{"compound": "isolated Co adatom on monolayer WSe2 under 1.5% biaxial tensile strain", "method": "r2SCAN+rVV10", "remark": "this method missed its lab check on metal adatoms; one such structure, met by chance", "E_ads relative to the isolated atom, incorporated or surface-restructured configuration [eV]": -1.923}